According to r2SCAN on HSE06 geometries, Ta on Hf's site next to Y on Hf's site in HfO2 (Pca21) (charge -1, spin 1/2, about C1 symmetry, nucleus: O with 3 Hf at 2.13 to 2.25 Å and 1 Ta at 2.14 Å, 2.14 Å from the atom with the most spin) (remark: the electron may be partly the host's own; the sign means little, as η is near 1) has a ¹⁷O NQCC of 1.03 MHz.